Calculated properties

Cr4In [I4/m, no. 87]
functional: DFT (PBEsol)
remark: not the ground state; doubtful
mean atomic volume: 12.8 Å3/atom

TiW2N [P4/nmm]
functional: TM
remark: doubtful: it includes the strain energy of another functional's geometry
formation energy per atom: -0.76 eV/atom

C2CuRb [P42/mmc, no. 131]
functional: MS-PBEl
photon energy at which the absorption coefficient reaches 10 μm⁻¹: 2.485 eV
spectral reflectance at 589 nm: 15.16 %
refractive index at 589 nm: 2.275
k (589 nm): 0.003
refractive index at 193 nm: 1.512
k (193 nm): 0.384

Au2Ba2CdMg4Zn [P4mm, no. 99], superlattice period 1 + 1
functional: WC
D(E) averaged from about 0.4 eV below to about 0.4 eV above E_F: 0.643 states/eV per atom

FeLiNbSn [F-43m, no. 216]
functional: RPA@r2SCAN
formation energy per atom: -0.28 eV/atom

CaCuScSe3 [P21/m, no. 11]
functional: SG4
remark: doubtful: it includes the strain energy of another functional's geometry
formation energy per atom: -1.42 eV/atom

MnCrS4 [P-6m2], 1 + 1 superlattice
functional: rev-vdW-DF2
D(E) averaged from about 0.4 eV below to about 0.4 eV above E_F: 0.338 states/eV per atom
DOS spin polarization near E_F: 62.41 %
max. atomic spin moment m_s: 1.131 μ_B

GeNi2SiY [Pma2, no. 28], superlattice period 2 + 2
functional: MACE-MPA-0 (machine-learned potential)
bulk modulus: 119 GPa

Ba4GeP [P4/mmm, no. 123]
functional: DFT (r2SCAN)
mean atomic volume: 40.4 Å3/atom

O4PdPtZn2 [R-3m, no. 166], superlattice period 1 + 1
functional: DFT (LDA)
remark: doubtful: it includes the strain energy of another functional's geometry
formation energy per atom: -1.17 eV/atom

SrNi3 [R-3m]
functional: MS-PBEl
remark: doubtful: it includes the strain energy of another functional's geometry
formation energy per atom: 0.04 eV/atom

B1 InSe
functional: hybrid DFT (HSE06)
D(E) averaged from about 0.4 eV below to about 0.4 eV above E_F: 0.406 states/eV per atom

RbAuC2 [P4/mmm]
functional: TASK
median photon energy of the optical transitions: 6.538 eV

BaSrZr2As4 [P-3m1], 2 + 2 superlattice
functional: SevenNet-0 (machine-learned potential)
bulk modulus: 57 GPa

HfRh2AsP [P3m1], 1 + 1 superlattice
functional: PET-OMat-S (machine-learned potential)
G_VRH: 51.90 GPa
Young's modulus (Voigt–Reuss–Hill average): 140.4 GPa
maximum zone-centre vibrational frequency of the computational cell: 337.0 cm^-1
ν_H: 0.353
polycrystalline longitudinal sound velocity: 4.828 km s⁻¹
transverse sound velocity v_t of the polycrystalline aggregate: 2.304 km s⁻¹

Sc3InS6 [R3]
functional: DFT (PBEsol)
electron effective mass m*: 0.72 mₑ

B2Mn [P6/mmm, no. 191]
functional: DFT (PBEsol)
remark: not the ground state
D(E) averaged from about 0.4 eV below to about 0.4 eV above E_F: 0.357 states/eV per atom
DOS spin polarization near E_F: -4.53 %
max. atomic spin moment m_s: 1.707 μ_B
E_MCA (positive: easy axis, negative: easy plane): -0.107 meV per atom
MAE per unit volume (positive for easy-axis anisotropy): -2.346 MJ/m³
orbital contribution to the magnetic moment of the most magnetic element: 0.001 μ_B
observed: ordered moment = 2.6 μB (for Mn, 77 K)

AuGa2PdZr2 [P-6m2, no. 187], superlattice period 1 + 1
functional: DFT (r2SCAN)
D(E) averaged from about 0.4 eV below to about 0.4 eV above E_F: 0.621 states/eV per atom
G_VRH: 57.54 GPa
Young's modulus (Voigt–Reuss–Hill average): 151.3 GPa
ν_H: 0.315
polycrystalline longitudinal sound velocity: 4.658 km s⁻¹
transverse sound velocity v_t of the polycrystalline aggregate: 2.420 km s⁻¹

As2Nb2SiSn [P21/m, no. 11], superlattice period 2 + 2
functional: DFT (r2SCAN)
D(E) averaged from about 0.4 eV below to about 0.4 eV above E_F: 0.281 states/eV per atom

CoMoTa [Imma, no. 74], superlattice period 1 + 1
functional: DFT (LDA)
D(E) averaged from about 0.4 eV below to about 0.4 eV above E_F: 1.177 states/eV per atom

AlGaTa6 [C2/m, no. 12], superlattice period 2 + 2
functional: DFT (r2SCAN)
volumetric mass density: 14.22 g/cm^3
mean distance to the closest neighbouring atom: 2.775 Å
a-axis lattice constant: 9.530 Å
b-axis lattice constant: 6.213 Å
cell parameter along the c axis: 9.324 Å
conventional-cell β: 90.02 °

Cs2LaReN4 [I-4]
functional: hybrid DFT (HSE06)
mean atomic volume: 23.4 Å3/atom

NbSe4W [P-6m2, no. 187]
functional: GFN1-xTB (tight binding)
D(E) averaged from about 0.4 eV below to about 0.4 eV above E_F: 0.582 states/eV per atom

Hf2Mg [R-3m, no. 166]
functional: DFT (r2SCAN)
D(E) averaged from about 0.4 eV below to about 0.4 eV above E_F: 0.569 states/eV per atom

BC2Mo2 [Imm2, no. 44]
functional: DFT (r2SCAN)
mean atomic volume: 9.3 Å3/atom

As2Mg [I4122, no. 98]
functional: MACE-MPA-0 (machine-learned potential)
mean atomic volume: 24.6 Å3/atom

CuIn [P63/mmc, no. 194]
functional: DFT (LDA)
D(E) averaged from about 0.4 eV below to about 0.4 eV above E_F: 0.429 states/eV per atom

GeSi [P21, no. 4], superlattice period 2 + 2
functional: TPSS
photon energy at which the absorption coefficient reaches 10 μm⁻¹: 1.256 eV
spectral reflectance at 589 nm: 62.06 %
refractive index at 589 nm: 6.482
k (589 nm): 3.515
refractive index at 193 nm: 0.737
k (193 nm): 2.674

AsBaCo2Ga [Cmme, no. 67], superlattice period 2 + 2
functional: DFT (r2SCAN)
remark: doubtful: it includes the strain energy of another functional's geometry
formation energy per atom: -0.39 eV/atom

CoMoTiW [Imm2, no. 44]
functional: hybrid DFT (HSE06)
mean atomic volume: 14.9 Å3/atom

In2Te [C2/m, no. 12]
functional: DFT (PBEsol)
a-axis lattice constant: 12.95 Å
b-axis lattice constant: 4.348 Å
volumetric mass density: 6.709 g/cm^3
mean distance to the closest neighbouring atom: 3.046 Å
conventional-cell β: 90.82 °
Te–neighbour distance averaged over the 6 closest atoms: 3.085 Å
observed: In2Te (phase not stated): density = 6.47 g/cm³

Ti4CO2N [P4/mmm], 1 + 1 superlattice
functional: rMS-RPBEl
D(E) averaged from about 0.4 eV below to about 0.4 eV above E_F: 0.510 states/eV per atom